Computed values

| Crystal | Space group | Case | Method | Remark | E_vac − E_VBM [eV] |
|---|---|---|---|---|---|
| BiSbSeTe2 | R3m, No. 160 | two-dimensional (2D) nanosheet, 2 layers | PBE+D3(BJ) | doubtful | 4.96 |
| Ba2LaNbO6 | C2/m | (010) surface, 9.2 Å film | GGA-PBEsol | - | 4.77 |